A Nb-for-Hf substitution neighboring a La-for-Hf substitution in monoclinic hafnium oxide (charge +1, spin 1/2, about C1 symmetry, nucleus: Nb with 7 O at 1.87 to 2.27 Å, part of the defect, 4.62 Å from the atom with the most spin) was studied in r2SCAN on HSE06 geometries, where its atomic spin population (Voronoi partitioning) equals 0.000 electrons.

Within r2SCAN on HSE06 geometries, a Co-for-Si substitution in zinc-blende silicon carbide (3C polytype, charge -2, spin 3/2, about Td symmetry, nucleus: C with 3 Si at 1.82 Å and 1 Co at 2.02 Å, 2.02 Å from the atom with the most spin, mean of 4 alike) is found to have an atomic spin population (Voronoi partitioning) of 0.077 electrons.